Simulation summary

We ran r2SCAN on hcp Rh (No. 194) (+0.5% uniaxial strain along [0001]) and found that its mean density of states in a window of roughly ±0.2 eV centred on E$_{F}$ is 1.632 states/eV per atom, its strain energy E$_{s}$ is 0.424 meV/atom and its longitudinal stress in uniaxial tension (+) or compression (−) is 1.501 GPa.